Calculated properties

formula & symmetry & functional & result \\
\hline
monoclinic lead orthophosphate & - & r²SCAN+rVV10 & avg. on-site spring constant k of Pb 92 N/m; avg. on-site spring constant k of P 943 N/m; avg. on-site spring constant k of O 293 N/m \\
silver nickel chromium selenide (Ag$_{2}$NiCr$_{2}$Se$_{6}$) & No. 12 & r²SCAN & avg. on-site spring constant k of Ag 33 N/m; avg. on-site spring constant k of Ni 188 N/m; avg. on-site spring constant k of Cr 151 N/m; avg. on-site spring constant k of Se 106 N/m \\
lithium cerium bromide (Li$_{2}$CeBr$_{6}$) & No. 162 & r²SCAN+rVV10 & avg. on-site spring constant k of Li 19 N/m; avg. on-site spring constant k of Ce 194 N/m; avg. on-site spring constant k of Br 56 N/m \\
half-Heusler ScAuSn & F-43m & r²SCAN & avg. on-site spring constant k of Sc 117 N/m; avg. on-site spring constant k of Au 135 N/m; avg. on-site spring constant k of Sn 134 N/m \\
Nb-V-Al compound NbV$_{2}$Al & No. 225 & r²SCAN & avg. on-site spring constant k of Nb 214 N/m; avg. on-site spring constant k of V 159 N/m; avg. on-site spring constant k of Al 145 N/m \\
C15 CaNi2 & Fd-3m & r²SCAN & avg. on-site spring constant k of Ca 93 N/m; avg. on-site spring constant k of Ni 95 N/m \\
Ca2AlVO5 & Cm & r²SCAN+U & avg. on-site spring constant k of Ca 124 N/m; avg. on-site spring constant k of Al 443 N/m; avg. on-site spring constant k of V 350 N/m; avg. on-site spring constant k of O 213 N/m \\
Sr2PtTiO6 & P21/c & r²SCAN & avg. on-site spring constant k of Sr 107 N/m; avg. on-site spring constant k of Pt 657 N/m; avg. on-site spring constant k of Ti 297 N/m; avg. on-site spring constant k of O 199 N/m \\
vacancy-ordered double perovskite cesium hexachlorostannate(IV) & - & r²SCAN+rVV10 & avg. on-site spring constant k of Cs 28 N/m; avg. on-site spring constant k of Sn 254 N/m; avg. on-site spring constant k of Cl 72 N/m \\
B$_{2}$O$_{4}$Yb & No. 60 & r²SCAN & avg. on-site spring constant k of Yb 107 N/m; avg. on-site spring constant k of B 632 N/m; avg. on-site spring constant k of O 388 N/m \\
B$_{2}$O$_{6}$PtSr & No. 148 & r²SCAN & avg. on-site spring constant k of Sr 114 N/m; avg. on-site spring constant k of Pt 720 N/m; avg. on-site spring constant k of B 602 N/m; avg. on-site spring constant k of O 352 N/m \\
strontium iron uranium oxide (Sr$_{2}$FeUO$_{6}$) & No. 14 & r²SCAN+U & avg. on-site spring constant k of Sr 104 N/m; avg. on-site spring constant k of Fe 140 N/m; avg. on-site spring constant k of U 681 N/m; avg. on-site spring constant k of O 145 N/m \\